Calculated properties

HfPd6Sn [P4/mmm]; vdW-DF2 (remark: doubtful: it includes the strain energy of another functional's geometry); formation energy per atom -0.40 eV atom⁻¹
Pb5 S6 [C2/m, no. 12]; r²SCAN; formation energy per atom -0.50 eV atom⁻¹
AlB3N4 [R3m]; r²SCAN; formation energy per atom -1.14 eV atom⁻¹
Ag1 Co2 Cu1 [I-4m2, no. 119]; SevenNet-l3i5 (machine-learned potential); formation energy per atom 0.15 eV atom⁻¹
RbNiSe2 [C2/c]; r²SCAN (remark: doubtful: it includes the strain energy of another functional's geometry); formation energy per atom -0.68 eV atom⁻¹
Ge2 O3 [Pnma, no. 62]; rev-vdW-DF2; formation energy per atom -1.51 eV atom⁻¹
Cs2 Mg1 Se3 Si1 Te1 [Cm, no. 8]; LDA (remark: doubtful: it includes the strain energy of another functional's geometry); formation energy per atom -1.04 eV atom⁻¹
Ag5 Si1 [Amm2, no. 38]; PET-MAD-S 1.6 (machine-learned potential); formation energy per atom 0.15 eV atom⁻¹
Ti6CrSb2 [Amm2]; GGA-PBEsol; formation energy per atom -0.34 eV atom⁻¹
O3 V1 Zn1 [R-3, no. 148]; r²SCAN; formation energy per atom -2.21 eV atom⁻¹
Al2 C1 Ti6 [Fm-3m, no. 225]; SevenNet-0 (machine-learned potential); formation energy per atom -0.53 eV atom⁻¹
Au3 Co1 [Pm-3m, no. 221]; r²SCAN+rVV10 (remark: not the ground state; doubtful: it includes the strain energy of another functional's geometry); formation energy per atom 0.11 eV atom⁻¹
Al1 Ca4 Ga1 Ir2 Pt2 [C2, no. 5]; r²SCAN (remark: doubtful: it includes the strain energy of another functional's geometry); formation energy per atom -0.86 eV atom⁻¹
ordered Al0.25In0.75Se [Cm, no. 8], P1 order with 0% unlike pairs; r²SCAN+D3(BJ); formation energy per atom -0.69 eV atom⁻¹
Ba1 Pb1 [P63/mmc, no. 194]; optPBE-vdW; formation energy per atom -0.44 eV atom⁻¹ [expt.: Ba1 Pb1 (Cmcm): formation enthalpy = -150 kJ/mol]
Ba1 Sn6 [Cmcm, no. 63]; PET-OMAD-S (machine-learned potential); formation energy per atom -0.24 eV atom⁻¹
CuAu-type In0.5Ga0.5P; r²SCAN; formation energy per atom -0.42 eV atom⁻¹
FeTi2Si2 [P4/mbm]; SevenNet-0 (machine-learned potential); formation energy per atom -0.75 eV atom⁻¹
As2 K1 Tl1 Zn2 [P-3m1, no. 164]; GGA-PBEsol; formation energy per atom -0.24 eV atom⁻¹
NbCoNi2Al4 [P4/mmm]; GGA-PBEsol; formation energy per atom -0.44 eV atom⁻¹
Cr1 F6 Ge2 [P-1, no. 2]; r²SCAN+rVV10 (remark: doubtful: it includes the strain energy of another functional's geometry); formation energy per atom -2.36 eV atom⁻¹
Co1 In3 Mg1 [Pm-3m, no. 221]; GGA-PBEsol; formation energy per atom 0.09 eV atom⁻¹
Pb1 S2 [Fm-3m, no. 225]; r²SCAN; formation energy per atom 0.25 eV atom⁻¹
Ga1 Ge2 Ru3 [P63/mmc, no. 194]; PET-OMAD-S (machine-learned potential); formation energy per atom -0.01 eV atom⁻¹